DFT results

hexagonal-diamond Ge, +3% uniaxial strain along [11-20], other dimensions held; DFT-PBE; mean distance to the nearest neighbour 2.503 Å; shortest distance from Ge to its first shell of neighbours 2.503 Å; longest distance from Ge to its first shell of neighbours 2.524 Å
AgK5Se3 in P-62m, #189, +1.5% biaxial strain in the (0001) plane, other dimensions held; DFT-PBEsol; mean distance to the nearest neighbour 2.975 Å; shortest distance from Ag to its first shell of neighbours 2.602 Å; longest distance from Ag to its first shell of neighbours 2.602 Å
TiZrHfN3 in P3m1, #156, +3% biaxial strain in the (0001) plane, other dimensions held; DFT-PBEsol; mean distance to the nearest neighbour 2.234 Å; shortest distance from Ti to its first shell of neighbours 2.189 Å; longest distance from Ti to its first shell of neighbours 2.247 Å
ReMo3S5Se3 in Pm, #6, +2% uniaxial strain along [010], other dimensions held; PBE+D3(BJ); mean distance to the nearest neighbour 2.423 Å; shortest distance from Re to its first shell of neighbours 2.366 Å; longest distance from Re to its first shell of neighbours 2.506 Å
half-Heusler ZnNiSb, +1.5% uniaxial strain along [111], other dimensions held; DFT-PBEsol; mean distance to the nearest neighbour 2.541 Å; shortest distance from Ni to its first shell of neighbours 2.540 Å; longest distance from Ni to its first shell of neighbours 2.558 Å
TiSiO4 in Cmmm, on the lattice of GeSiO4; DFT-PBEsol; mean distance to the nearest neighbour 1.788 Å; mean distance from the Ti site to its 6 nearest neighbours 1.906 Å
SnTiSe4, freestanding sheet; DFT-PBEsol; mean distance to the nearest neighbour 2.583 Å; height between the outermost atoms 3.150 Å; lattice constant a 3.587 Å; lattice constant b 6.521 Å; mean distance from the Ti site to its 6 nearest neighbours 2.562 Å
AlGa2ScO6 in R3, #146, +2.4% uniaxial strain along [0001], other dimensions held; DFT-PBEsol; mean distance to the nearest neighbour 1.935 Å; shortest distance from Sc to its first shell of neighbours 2.038 Å; longest distance from Sc to its first shell of neighbours 2.190 Å